Simulation summary

When CrTiWN3 (space group P3m1) is calculated with PET-OMat-S (machine-learned potential), the mean atomic volume is 9.5 A^3/atom.
We ran r2SCAN+D4 on KRbCdZn2Se4 (space group Cm) and found that its calculated direct gap Eg,dir is 1.882 eV.
When MgY3O (space group Pm-3m) is calculated with r²SCAN, the bulk modulus K is 73 GPa.
When ordered InP0.2Sb0.8 (space group R3m) (+3% isotropic strain within the (0001) plane) is calculated with PBEsol, the calculated E_gap is 0.00 eV.
When TiRhCuGa (space group F-43m) (-1.2% biaxial strain in the (111) plane) is calculated with r²SCAN (remark: without LO-TO splitting), the top zone-centre optical mode is 252 cm-1.
When Nb6IrPd (space group I4/mmm) is calculated with PET-OMat-S (machine-learned potential), the Voigt–Reuss–Hill shear modulus is 48.15 GPa, the VRH-averaged elastic modulus E is 133.2 GPa, the elastic stiffness coefficient c11 is 271.8 GPa, the elastic stiffness coefficient c12 is 158.8 GPa, the elastic stiffness coefficient c13 is 148.4 GPa and the elastic stiffness coefficient c33 is 257.9 GPa.
When Tl4Bi (space group P-3m1) is calculated with HISS, the calculated E_gap is 0.00 eV.
When LuCuGe (space group P63mc) is calculated with HSE06, the density of electronic states g(E) within roughly 0.2 eV on either side of the Fermi level is 0.091 states/eV per atom, the Voigt–Reuss–Hill shear modulus is 67.77 GPa, the VRH-averaged elastic modulus E is 164.9 GPa, the elastic stiffness coefficient c11 is 201.2 GPa, the elastic stiffness coefficient c12 is 67.77 GPa and the elastic stiffness coefficient c13 is 55.57 GPa.